Computed values

In experiments on TiO2 (I41/amd), the hole mass is 0.8 m_e (anatase, 298 K). Calculations on anatase TiO2 (I41/amd) with GFN1-xTB (tight binding) (remark: doubtful) yield a harmonic average of the effective mass of holes over crystal directions of 1.195 m₀. Calculations on cotunnite (PbCl₂) with PBEsol (remark: doubtful) yield an electron effective mass m* of 0.74 m₀. Calculations on ScGaN₂ (R3̄m, rhombohedral) (biaxial ε_∥ = +0.5%, (0001) plane) with RPBE yield a calculated E_g^dir of 2.598 eV. Calculations on Ni₃Cd₃Te₄ (Pm, monoclinic) (biaxial ε_∥ = -0.8%, (010) plane) with r2SCAN+rVV10 yield a calculated bandgap energy of 0.00 eV.